Calculations on the second intermediate in the aqueous cleavage of the Ge-Ge bond of Ge(GeH3)(OH)2-GeH3 (a cluster model of germanium) by H3PO4 (3 further explicit waters, etchant at 1 mol/L, associative path; at this point: with the bond broken and a new group on the center) with ωB97M-V/SMD//B3LYP-D4 yield a charge of the central Ge in Knizia's intrinsic atomic orbital scheme of 1.35 e and an IAO charge q(Ge) of the leaving atom of -0.31 e.